{"formula": "Y6RhP2Se3", "sg": "C2/m, No. 12", "xc": "r2SCAN", "mean Bader basin volume (Y) [Å³]": 15.6, "mean Bader basin volume (Rh) [Å³]": 32.3, "mean Bader basin volume (P) [Å³]": 30.6, "mean Bader basin volume (Se) [Å³]": 32.3}
{"formula": "Ag2WO2F4", "sg": "Pbcn", "xc": "r2SCAN", "mean Bader basin volume (Ag) [Å³]": 19.8, "mean Bader basin volume (W) [Å³]": 9.0, "mean Bader basin volume (O) [Å³]": 15.0, "mean Bader basin volume (F) [Å³]": 14.3}
{"formula": "Zn5GaAl6", "sg": "C2/m, No. 12", "xc": "r2SCAN", "mean Bader basin volume (Zn) [Å³]": 16.5, "mean Bader basin volume (Ga) [Å³]": 18.9, "mean Bader basin volume (Al) [Å³]": 14.0}
{"formula": "VIr2Zn2", "sg": "Cmmm, No. 65", "xc": "r2SCAN", "mean Bader basin volume (V) [Å³]": 8.5, "mean Bader basin volume (Ir) [Å³]": 18.2, "mean Bader basin volume (Zn) [Å³]": 13.5}
{"formula": "Ba2CoWO6", "sg": "Fm-3m, No. 225", "xc": "r2SCAN+U", "mean Bader basin volume (Ba) [Å³]": 21.1, "mean Bader basin volume (Co) [Å³]": 9.2, "mean Bader basin volume (W) [Å³]": 8.4, "mean Bader basin volume (O) [Å³]": 12.4}
{"formula": "LaAg2IrO6", "sg": "P2_1/c, No. 14", "xc": "r2SCAN", "mean Bader basin volume (Ag) [Å³]": 17.1, "mean Bader basin volume (La) [Å³]": 18.2, "mean Bader basin volume (Ir) [Å³]": 10.2, "mean Bader basin volume (O) [Å³]": 12.0}
{"formula": "Ba2ZrS4", "sg": "I4/mmm, No. 139", "xc": "r2SCAN+rVV10", "mean Bader basin volume (Ba) [Å³]": 27.8, "mean Bader basin volume (Zr) [Å³]": 11.8, "mean Bader basin volume (S) [Å³]": 31.6}
{"formula": "Cs2Ni3PuF12", "sg": "C2/m", "xc": "r2SCAN+U", "mean Bader basin volume (Cs) [Å³]": 36.9, "mean Bader basin volume (Ni) [Å³]": 8.7, "mean Bader basin volume (Pu) [Å³]": 16.4, "mean Bader basin volume (F) [Å³]": 14.8}